Calculated properties

Crystal	Space group	System	Functional	Remark	Result
NiMo<sub>2</sub>Si<sub>2</sub>	C2/m, no. 12	under uniaxial strain of +2% in the [001] direction	PET-OMat-S (machine-learned potential)	-	energy relative to the unstrained cell -0.473 meV/atom; uniaxial stress, positive in tension 1.044 GPa
pyrochlore indium digermanate	-	under uniaxial strain of -1.2% in the [110] direction	r2SCAN meta-GGA	-	energy relative to the unstrained cell 1.223 meV/atom; uniaxial stress, positive in tension -2.900 GPa
Cu4In4Se7S	Imm2	-1.2% uniaxial strain along [010]	DFT (PBEsol)	-	energy relative to the unstrained cell 0.774 meV/atom; uniaxial stress, positive in tension -0.808 GPa
HfPd<sub>2</sub>In	P4/mmm, no. 123	under uniaxial strain of +0.75% in the [100] direction	PET-OMat-S (machine-learned potential)	-	energy relative to the unstrained cell 0.232 meV/atom; uniaxial stress, positive in tension 0.495 GPa
Pt<sub>7</sub>Pb	Fm-3m, no. 225	(110)-plane biaxial strain: +2%	r2SCAN meta-GGA	-	energy relative to the unstrained cell 9.596 meV/atom; mean in-plane stress, positive in tension 5.167 GPa
wurtzite magnesium selenide	P6<sub>3</sub>mc, no. 186	under uniaxial strain of -0.75% in the [1-100] direction	DFT (PBEsol)	-	energy relative to the unstrained cell 0.193 meV/atom; uniaxial stress, positive in tension -0.299 GPa
Hf3PbO	Cmcm	-3% biaxial strain in the (010) plane, other dimensions held	DFT (PBEsol)	doubtful	energy relative to the unstrained cell 32.66 meV/atom
YSc<sub>4</sub>Ir<sub>5</sub>	P4/mmm, no. 123	ε<sub>biax</sub> = +2.4% in the (001) plane, all other strains zero	r2SCAN meta-GGA	doubtful: the k-mesh, or the interpolation on it, may be too coarse	energy relative to the unstrained cell 22.51 meV/atom; mean in-plane stress, positive in tension 8.349 GPa